## C6H8CdClO3P (space group C2/c)
r²SCAN+rVV10 results
avg. Bader vol. (Cd): 14.9 Å^3
avg. Bader vol. (H): 5.7 Å^3
avg. Bader vol. (C): 11.4 Å^3
avg. Bader vol. (P): 4.5 Å^3
avg. Bader vol. (O): 16.3 Å^3
avg. Bader vol. (Cl): 31.1 Å^3

## NaRhGeO4 (space group Imma)
r²SCAN shifted to the HSE06 gap results
refractive index along the a axis at 589 nm: 2.04
real part of the refractive index for E ∥ b at 589 nm: 2.26
index of refraction for c-polarized light (589 nm): 2.11

## LaRuRhSi2 (space group I-4m2)
r2SCAN results
electric field gradient V_zz at La: -11.8 ×10²¹ V/m²
EFG asymmetry parameter η at the La site: 0.00
absolute value of eQV_zz/h at the lanthanum nucleus: 58.8 MHz
max. NQR freq. (La): 12.6 MHz
electric field gradient V_zz at Rh: 1.69 ×10²¹ V/m²
EFG asymmetry parameter η at the Rh site: 0.00

## SrCa2SnSe4 (space group P2/m)
r²SCAN+rVV10 results
electron effective mass along b: 0.24 m_e
effective mass of electrons at an angle of 9° to the normal of the ab plane: 0.35 m_e
m_e* at 9° from a: 0.91 m_e